{"compound": "Au6Zn2In", "space_group": "C2/m", "method": "DFT (r2SCAN)", "computed E_g (with SOC) [eV]": 0.00}
{"compound": "TlNiAsBr6", "space_group": "P312", "method": "r2SCAN+U+rVV10", "separation of the two highest valence bands in the VBM spin channel [eV]": 0.16}
{"compound": "CaPt2AlSn", "space_group": "P4/nmm", "method": "DFT (r2SCAN)", "single-crystal elastic constant C11 [GPa]": 113, "single-crystal elastic constant C12 [GPa]": 76.3, "single-crystal elastic constant C13 [GPa]": 105, "single-crystal elastic constant C33 [GPa]": 161, "single-crystal elastic constant C44 [GPa]": 35.1, "single-crystal elastic constant C66 [GPa]": 6.1}
{"compound": "MnCO3", "space_group": "P2/c", "method": "r2SCAN+U", "mean Bader charge on manganese atoms [e]": 1.62, "mean Bader charge on carbon atoms [e]": 2.38, "mean Bader charge on oxygen atoms [e]": -1.33}
{"compound": "CsTl2SbO4", "space_group": "Pmn2_1", "method": "r2SCAN+rVV10", "energy above the convex hull [meV per atom]": 116, "energy of cohesion [eV atom⁻¹]": 3.73, "density ρ [g/cm^3]": 6.42, "formation energy per atom including spin-orbit coupling [eV atom⁻¹]": -1.230}
{"compound": "V5Cr4Ni", "space_group": "P4/mmm", "method": "DFT (r2SCAN)", "CIELAB lightness L*": 79, "CIELAB a* (+ red, − green)": -2, "color parameter b*": -4, "CIELAB chroma C*": 4}
{"compound": "Ca2Pd2Ga3", "space_group": "C2/m", "method": "DFT (r2SCAN)", "unscreened Drude plasma frequency ħω_p [eV]": 4.29, "minimum unscreened plasma energy over polarizations [eV]": 3.48, "ħω of the lowest plasmon [eV]": 12.93, "localized surface plasmon resonance quality factor −ε_1/ε_2 at 633 nm": 0.23, "solar absorptance of an opaque sample [%]": 39, "VLT (10 nm film) [%]": 31}
{"compound": "CaAu6In5", "space_group": "C2/m", "method": "DFT (r2SCAN)", "ε_1 at 633 nm": -19, "imaginary part of the dielectric function at 633 nm": 17}
{"compound": "LaY2In2", "space_group": "P-1", "method": "DFT (r2SCAN)", "5s orbital population per In atom (occupied states)": 1.2, "DOS-weighted average of E − E_F over occupied In 5s states [eV]": -5.52, "5p orbital population per In atom (occupied states)": 2.3, "DOS-weighted average of E − E_F over occupied In 5p states [eV]": -1.63}
{"compound": "Ti2Pd8As", "space_group": "Immm", "method": "DFT (r2SCAN)", "mean Bader charge on titanium atoms [e]": 1.59, "mean Bader charge on palladium atoms [e]": -0.42, "mean Bader charge on arsenic atoms [e]": 0.19}
{"compound": "CaRhPtGa2", "space_group": "P4/nmm", "method": "DFT (r2SCAN)", "single-crystal elastic constant C11 [GPa]": 149, "single-crystal elastic constant C12 [GPa]": 87.2, "single-crystal elastic constant C13 [GPa]": 104, "single-crystal elastic constant C33 [GPa]": 153, "single-crystal elastic constant C44 [GPa]": 28.4, "single-crystal elastic constant C66 [GPa]": 37.6}
{"compound": "Ti2NbV2B6", "space_group": "Cmmm", "method": "DFT (r2SCAN)", "volume per atom [Å³ per atom]": 9.6}